## gas-phase reaction SiH(CH3)3 → Si(CH3)3 + H
a collision-limit estimate on r2SCAN-D4//PBE0-D3(BJ) with Lindemann falloff results
remark: not checked against measurements
log10 of the upper-bound rate coefficient in s⁻¹ (300 °C, 100 Pa N$_{2}$ buffer gas): -17.3

## the gas-phase reaction Zn(C2H5)(hfac) → Zn(hfac) + C2H5, hfac: hexafluoroacetylacetonate
a collision-limit estimate on r2SCAN-D4//PBE0-D3(BJ) with Lindemann falloff results
remark: not checked against measurements
log10 of the upper-bound rate coefficient in s⁻¹ (300 °C, 100 Pa N$_{2}$ buffer gas): -4.3

## gas-phase reaction AlH2(CH3O) → AlH2 + CH3O
a collision-limit estimate on r2SCAN-D4//PBE0-D3(BJ) with Lindemann falloff results
remark: not checked against measurements
log10 of the upper-bound rate coefficient in s⁻¹ (300 °C, 100 Pa N$_{2}$ buffer gas): -23.3

## gas-phase reaction Ru(tmm)(CO)3 → Ru(tmm)(CO)2 + CO, tmm: trimethylenemethane
a collision-limit estimate on ωB97M-V//PBE0-D3(BJ) with Lindemann falloff results
remark: not checked against measurements
log10 of the upper-bound rate coefficient in s⁻¹ (300 °C, 100 Pa N$_{2}$ buffer gas): 2.4